Simulation summary

HSE06 gives monoclinic MnSbSe3 (#12) a maximum site-projected spin moment of 3.691 μ_B.
When CrTe (P63/mmc) is measured, the ordered moment is 2.45 μB (NiAs type, for Cr). HSE06 gives hexagonal CrTe (remark: not the ground state) a maximum site-projected spin moment of 3.887 μ_B.
r²SCAN+rVV10 predicts that orthorhombic NbS8VW2 (#25) (remark: doubtful) has a maximum site-projected spin moment of 1.166 μ_B.
PBE+D3(BJ) gives trigonal S2Se2SnV (#156) a maximum site-projected spin moment of 1.136 μ_B.
r2SCAN predicts that hexagonal CsF9Ni2Rb2 (#194) has a maximum site-projected spin moment of 1.010 μ_B.
r2SCAN predicts that tetragonal Cr4F13Na (#82) has a maximum site-projected spin moment of 2.850 μ_B.
r2SCAN predicts that triclinic Mn2O4Sb (#2) has a maximum site-projected spin moment of 4.510 μ_B.
r2SCAN gives tetragonal CoFO4Sr3 (#140) a maximum site-projected spin moment of 2.900 μ_B.
PBE+U gives orthorhombic CoCsF6Zn (#74) a maximum site-projected spin moment of 3.250 μ_B.
r2SCAN gives calcite-type VBO3 (R-3c) (spins ferromagnetic) a maximum site-projected spin moment of 1.912 μ_B.
r2SCAN predicts that Mn3NiSn2O8 (Imma) has a maximum site-projected spin moment of 4.500 μ_B.
PBE gives cubic Al8Co7Ga8Hf6 (#225) a maximum site-projected spin moment of 0.000 μ_B.